1. CaP2O4H4 [C2/c], neutral missing hydrogen atom (site 1 of 2), 66-atom cell, from the pure elements: r2SCAN+rVV10 (remark: doubtful: it includes the strain energy of another functional's geometry) formation energy 1.55 eV
2. MnIr5 [P2/m]: AM05 density of states within about 0.4 eV of the Fermi level 0.984 states/eV per atom, spin polarisation near the Fermi level 12.92 %, largest spin moment on one atom 2.188 μB
3. AgCu6(110) [Immm], 10.5 Å film: EAM (force field) surface energy 1.36 J/m2
4. Zn4SSe2Te [R3m]: MACE-MPA-0 (machine-learned potential) elastic constant C44 20.16 GPa, Poisson's ratio (Hill average) 0.303, longitudinal speed of sound in a polycrystal 4.113 km/s, transverse speed of sound in a polycrystal 2.187 km/s, elastic Debye temperature 251.2 K
5. WPO5 [C2/c]: r2SCAN+SOC (remark: doubtful: it relaxed to a cell whose proportions differ from the given one's by over 8%) density of states within about 0.4 eV of the Fermi level 0.379 states/eV per atom
6. Fr8Pd4SbAs3 [Imm2]: PET-MAD-S 1.6 (machine-learned potential) bulk modulus 22 GPa
7. NbRh3 [Pm-3m], (311) surface, 4.6 Å film: r2SCAN+rVV10 density of states within about 0.2 eV of the Fermi level 1.043 states/eV per atom
8. Ga3Al2As5 [Cm]: evGW0@PBEsol calculated widest gap near the Fermi level 1.659 eV, calculated gap between filled and empty levels 1.659 eV [observed: Al0.40Ga0.60As (alloy, F-43m): band gap = 1.92 eV (film, 296 K, band-edge photoluminescence peak energy, composition by AES)]
9. Cs5F4Cl [C2/m]: PBEsol lowest optical phonon at the zone centre (negative if imaginary) 31.57 cm⁻¹
10. Mn6Ga5Al(010) [Cmmm], 5.7 Å film: PBEsol work function 4.62 eV
11. MnS2 [P-3m1], two-dimensional (2D) nanosheet, 3 layers: rVV10 density of states within about 0.2 eV of the Fermi level 0.313 states/eV per atom, spin polarisation near the Fermi level -19.96 %, largest spin moment on one atom 2.861 μB, magnetocrystalline anisotropy (positive for an easy axis) -0.029 meV/atom, magnetocrystalline anisotropy per area of the film (positive for an easy axis) -0.423 mJ/m², orbital moment of the most magnetic element 0.001 μB
12. Ti6NiAs2, (10-10) slab, about 12 Å thick (on the ordered crystal's own axes), with Hf for the outermost Ti: PBEsol mean distance to the nearest neighbour 2.520 Å, height between the outermost atoms 10.72 Å, distance from a replaced site to the nearest atom of the rest of the film 2.675 Å
13. TaOI2 [C2/m], two-dimensional (2D) nanosheet, 2 layers: LDA electron affinity 4.36 eV
14. Ga4VO8 [C2/m], tin-for-gallium substitution (4-fold site), 1 in 8: r2SCAN-L (remark: doubtful: it includes the strain energy of another functional's geometry) substitution energy 2.37 eV
15. Ir4Rh6Ni3Pt [P1]: PBEsol density of states within about 0.4 eV of the Fermi level 1.365 states/eV per atom, energy of mixing from Ir2Rh3Pt2 and Ir2Rh3Ni2 in the C2/m structure 2.644 meV/atom
16. Ta2TiSiC4 [P3m1], (11-20) surface, 4.9 Å film: HSE06 (remark: doubtful: it includes the strain energy of another functional's geometry) surface energy 2.00 J/m2
17. CaY2HfAs4 [P2/m], neutral missing arsenic atom (next to 2 Ca, 1 Hf and 3 Y), 32-atom cell: r²SCAN density of states within about 0.4 eV of the Fermi level 0.218 states/eV per atom
18. ordered GeS0.25Se0.75, gallium-for-germanium substitution (site 3 of 4) in a sheet, 1 in 16: HISS calculated widest gap near the Fermi level 0.579 eV, largest spin moment on one atom 0.263 μB
19. Ni3Fe [P4/nmm], (100) surface, 6.1 Å film: PET-OMat-S (machine-learned potential) surface energy 2.44 J/m2
20. vacancy-ordered double perovskite Cs2HfBr6 [Fm-3m], (111) surface, 18.7 Å film: HSE06 electron affinity 2.50 eV
21. YIrBi(10-10) [P-62m], 19.7 Å film: HSE06 (remark: doubtful: it includes the strain energy of another functional's geometry) surface energy 1.06 J/m2
22. TaNb3W2C3 [P3m1], neutral missing tungsten atom (site 2 of 2), 36-atom cell, from the pure elements: r²SCAN formation energy 3.52 eV
23. SrLaNiO4 [I4mm]: HSE12 magnetic moment 0.14 μB/atom
24. BaFe2Al9 [P6/mmm], neutral aluminum on the iron site, 24-atom cell: PBEsol mean outward shift of the defect site's first shell of neighbours 0.126 Å, largest shift of a host atom 0.143 Å
25. NbPd(100) [C2/m], 13.6 Å film: r2SCAN+SOC calculated band gap 0.00 eV
26. Ga2Se3 [C2/m], sheet, 1 layer: TASK ionization potential 5.48 eV
27. Np4SO3 [Pm-3m], tantalum-for-neptunium substitution (next to 4 O and 2 S), 6.25% Ta: PBEsol lattice constant a 4.960 Å, mean distance from the doped site to its 6 nearest neighbours 2.537 Å, change in volume per atom -0.108 %
28. CdSnZn2Te4 [I-4], indium-for-cadmium substitution, 1 in 4: r2SCAN+rVV10 (remark: doubtful: it includes the strain energy of another functional's geometry) substitution energy 0.80 eV
29. Rb2MnSe2 [Ibam]: BEEF-vdW (remark: not the ground state) largest spin moment on one atom 4.269 μB
30. Ca3Hf2ZrAs6 [C2/m], neutral missing hafnium atom, 36-atom cell: MS-PBEl density of states within about 0.4 eV of the Fermi level 0.306 states/eV per atom
31. NiBi2O6 [Pnnm], neutral native bismuth interstitial, 36-atom cell, from the pure elements: r²SCAN formation energy -2.12 eV
32. V2Co2Au(100) [P4/mbm], 10.2 Å film: MACE-MPA-0 (machine-learned potential) surface energy 2.18 J/m2